Al(C2H5) adsorbed on Al-terminated γ-TiAl(110)
functional: rev-vdW-DF2
shortest bond from adsorbate Al to surface Ti: 2.58 Å
shortest bond from adsorbate Al to surface Al: 2.82 Å
Al-C bond length within the adsorbate: 1.98 Å
C-H bond length within the adsorbate: 1.10 Å
C-C bond length within the adsorbate: 1.54 Å